{"formula": "amorphous In-Zn-O with In:Zn = 2:1", "case": "In atom (with a share of the trapped electrons; neighbours O at 2.15, 2.18 and 2.36 Å; H at 1.99 Å; nearest metal Zn at 2.87 Å; 1.85 Å from the defect) at an O vacancy holding one H (charge -1; as H on metal; the missing O was bonded to 3 In and 1 Zn; nearest metals In at 1.8 Å, In at 2.0 Å, Zn at 2.1 Å, In at 3.2 Å and In at 3.4 Å)", "xc": "r2SCAN meta-GGA", "remark": "such values missed their lab check, which had only other elements; a learned potential made the glass; it may ionize in a larger cell; metals trap two of the electrons, and in HSE06 such forms are almost never as stable as charge +1; includes a lasting rearrangement of the glass; the sign means little, as η is near 1", "C_Q(¹¹⁵In) [MHz]": -173, "η_Q": 0.90}
{"formula": "low-density amorphous structure of InGaZnO4 at 4.75 grams per cubic centimetre", "case": "In atom (bonded to 5 O at 2.04 to 2.36 Å), defect-free quenched configuration #1", "xc": "r2SCAN meta-GGA", "remark": "such values missed their lab check, which had only other elements; a learned potential made the glass", "C_Q(¹¹⁵In) [MHz]": 257, "η_Q": 0.75}